Calculations on negative charge carriers (e⁻) in ordered Mg₀.₅Cd₀.₅Se in R3m, rhombohedral with HSE06 + SOC yield a thermoelectric power at 600 K and a carrier density of 1e+18 cm⁻³ of -351 μV/K, a thermoelectric power at 600 K and a carrier density of 1e+19 cm⁻³ of -167 μV/K and a thermoelectric power at 600 K and a carrier density of 1e+20 cm⁻³ of -51 μV/K.